Computed values

SrNbP2O8 (C2/m) by r2SCAN => mean distance from the Sr site to its 6 nearest neighbours 2.606 Å